Computed values

formula & space group & functional & remark & ΔEf [eV atom⁻¹] \\
\hline
Mg2HgZn2Te5 & R3m & DFT-r2SCAN & - & -0.66 \\
orthorhombic ordered In0.5Al0.5P & Pmmn & DFT-HSE06 & - & -0.17 \\
monoclinic AgAuIn2 & Pm & DFT-PBEsol & doubtful: it relaxed to a cell whose proportions differ from the given one's by over 8% & -0.13 \\
trigonal AgF6KSi & P312 & DFT-r2SCAN & - & -2.91 \\
cubic BBeGa & F-43m & r2SCAN+SOC & - & 0.14 \\
hexagonal B6ScV2 & P6/mmm & RPA@r2SCAN & - & -0.78 \\
hexagonal AsBeLi & P6_3mc & MS-B86bl & - & -0.50 \\
orthorhombic FrI4Na3 & Cmmm & PBEsol+SOC & doubtful: it includes the strain energy of another functional's geometry & -1.39 \\
L12 PdPt3 & - & PET-OMat-S (machine-learned potential) & - & -0.04 \\
monoclinic HgMg2Te3 & Cc & DFT-HSE06 & - & -0.78 \\
Ta2WO8 & Cm & MS-PBEl & - & -2.46 \\
monoclinic Mg5NbO6 & C2/m & vdW-DF-cx & doubtful: it includes the strain energy of another functional's geometry & -2.48 \\